When a defect pair of carbon incorporated on the oxygen sublattice and scandium incorporated on the hafnium sublattice (CO–ScHf) in orthorhombic hafnium dioxide (No. 29) (lowest-energy configuration for each charge state) is calculated with DD-r2SCAN (remark: the supercell may bias an open shell's anisotropy; not checked against measurements), the lowest principal value of the elastic dipole tensor for q = +2, EF = E_VBM (positive = expansive) is -1.7 eV, the intermediate principal component of the defect elastic dipole in charge state +2, Fermi energy at the valence-band maximum, positive for a defect that expands the host is 9.3 eV and the elastic dipole tensor, max. principal value (q = +2, EF at VBM, > 0 for expansion) is 12.1 eV.
When the etch step (*O)3SiCl + H2O(g) → (*O)2SiCl(OH) + *OH (H2O breaking the Si-O back bond) on α-cristobalite SiO2(101) with 4.9 single silanols per nm² (1.63 nm² cell) is calculated with RPBE//r2SCAN+rVV10 (remark: not checked against measurements), the reactant adsorption energy (negative if bound) is -0.40 eV.